Calculated properties

With the study of a defect in HSE06 (with r2SCAN+rVV10's lattice and size correction), we obtain for As incorporated on the Bi sublattice (As_Bi) in rhombohedral Bi₂SnS₄ (No. 166) a distance of the deepest charge transition level from the closer band edge, calculated with HSE06 of 0.42 eV.
With the study of a defect in HSE06 (with r2SCAN's lattice and size correction), we obtain for interstitial Cu (Cuᵢ) in monoclinic Cd₅ZnO₆ (No. 12) a distance of the deepest charge transition level from the closer band edge, calculated with HSE06 of 0.26 eV.
With the study of a defect in HSE06 (with r2SCAN's lattice and size correction), we obtain for F on O's site in Ba4ZrO6 (R-3c) a distance of the deepest charge transition level from the closer band edge, calculated with HSE06 of 0.35 eV and a HSE06 dopant donor ionization energy EC − ED of 0.35 eV.
Calculations on Ti incorporated on the Sr sublattice (Ti_Sr) in orthorhombic SrIn₂O₄ (No. 62) with the study of a defect in HSE06 (with r2SCAN's lattice and size correction) yield a distance of the deepest charge transition level from the closer band edge, calculated with HSE06 of 0.89 eV.